| formula | symmetry | observed | functional | remark | result |
|---|---|---|---|---|---|
| lanthanum nickel antimonide (LaNiSb) | No. 216 | - | r²SCAN | - | shortest La–Ni distance 2.86 angstrom; shortest Ni–Sb distance 2.86 angstrom |
| Fe3B4 | Immm | - | r²SCAN | - | bare intraband plasma frequency ħω_p 3.55 eV; smallest principal Drude plasma energy ħω_p 1.78 eV; αs (opaque sample) 48 %; fraction of daylight transmitted by a 10-nm-thick film 27 %; hyperbolic window width 0.00 eV; mean imaginary part of the interband dielectric function from 800 to 2500 nm 29 |
| intermetallic LaPd2In3 | No. 191 | - | r²SCAN | metallic, and in good metals electrons carry most of the heat | Pugh ratio (K/G) 2.22; speed of sound (longitudinal) 4.15 km/s; shear wave velocity 2.20 km/s; mean sound velocity vm 2.46 km/s; Debye temperature 261 K; minimum lattice thermal conductivity κ_min 0.60 W/m·K |
| falottaite (MnC2O4·3H2O) | - | - | r2SCAN+U+rVV10 | - | electron effective mass along the b axis 18 mₑ; effective electron mass in the c direction 18 mₑ; me* along a 44 mₑ |
| BaCu2Sb4 | Fddd | - | r2SCAN+rVV10 | - | per-atom electron population of the occupied Sb(5p) states 3.8; occupied Sb 5p band center relative to the Fermi level -3.25 eV |
| β-K2SO4-type Rb2MoO4 | - | density 3.831 g/cm³ (II, orthorhombic, Pmcn setting, X-ray powder diffraction) | r²SCAN | - | distance to the convex hull 7 meV atom⁻¹; cohesive energy Ec 4.91 eV atom⁻¹; density 3.84 g/cm^3 |
| intermetallic Pd2PtCu2Au2 | No. 12 | - | r²SCAN | - | electric field gradient Vzz at Pd 2.21 ×10²¹ V/m²; Pd-site field-gradient asymmetry parameter 0.34; magnitude of CQ(Pd) 35.3 MHz; max. NQR freq. (Pd) 10.4 MHz; electric field gradient Vzz at Cu -0.84 ×10²¹ V/m²; Cu-site field-gradient asymmetry parameter 0.74 |
| bismuth rhodium oxide (BiRhO3) | No. 161 | - | r²SCAN | - | per-atom electron population of the occupied Bi(6s) states 1.8; occupied Bi 6s band center relative to the valence band maximum -9.37 eV; per-atom electron population of the occupied Bi(6p) states 1.3; occupied Bi 6p band center relative to the valence band maximum -4.78 eV; per-atom electron population of the occupied Rh(4d) states 7.3; occupied Rh 4d band center relative to the valence band maximum -2.59 eV |
| intermetallic La3Mg3PtAu2 | No. 189 | - | r²SCAN | metallic, and in good metals electrons carry most of the heat | Pugh ratio (K/G) 3.31; speed of sound (longitudinal) 3.38 km/s; shear wave velocity 1.57 km/s; mean sound velocity vm 1.77 km/s; Debye temperature 181 K; minimum lattice thermal conductivity κ_min 0.43 W/m·K |
| strontium ruthenium germanide (SrRu2Ge2) | No. 139 | - | r²SCAN | - | per-atom electron population of the occupied Ru(4d) states 7.6; occupied Ru 4d band center relative to the Fermi level -2.09 eV; per-atom electron population of the occupied Ge(4s) states 1.4; occupied Ge 4s band center relative to the Fermi level -9.00 eV; per-atom electron population of the occupied Ge(4p) states 2.9; occupied Ge 4p band center relative to the Fermi level -3.18 eV |
| bismuth manganese selenide (Bi2MnSe4) | No. 227 | - | r2SCAN+rVV10 | - | ΔEf -0.53 eV atom⁻¹ |
| yttrium cobalt oxide (YCo3O6) | No. 12 | - | GW (G₀W₀@r2SCAN) | - | calculated direct gap Eg^dir 2.71 eV; quasiparticle renormalization factor Z at the VBM 0.68; QP weight at the CBM 0.69; calculated electronic band gap Eg with SOC included 2.68 eV; calculated minimum direct band gap with spin-orbit coupling 2.71 eV |
| K2SnCl4·H2O | No. 62 | - | HSE06 | - | calculated VBM–CBM gap 4.70 eV |
| cesium rubidium cadmium antimonide (Cs2Rb2CdSb2) | No. 166 | - | r2SCAN+rVV10 | - | per-atom electron population of the occupied Sb(5s) states 1.8; occupied Sb 5s band center relative to the valence band maximum -7.79 eV; per-atom electron population of the occupied Sb(5p) states 4.6; occupied Sb 5p band center relative to the valence band maximum -0.74 eV |
| terbium rhodium iodide (Tb7RhI12) | No. 148 | - | r2SCAN+rVV10 | - | electron band mass 2.50 mₑ |
| rubidium cobalt sulfide (Rb2CoS2) | No. 72 | - | r2SCAN+rVV10 | - | magnetization M 0.00 μ_B/atom |